Simulation summary

HSE06 run on zinc-blende gallium arsenide in #216, As self-interstitial, charge 0, spin 1/2, about Cs symmetry, nucleus: As with 4 Ga at 2.42 to 2.46 Å, 4.03 Å from the atom with the most spin, mean of 2 alike (remark: the isotropic part lacks core polarization; in a test radical the isotropic part was over 25% off the all-electron value) finished: ⁷⁵As isotropic hfcc = 32.6 MHz, ⁷⁵As anisotropic hyperfine constant b (A∥ = a + 2b) = 3.58 MHz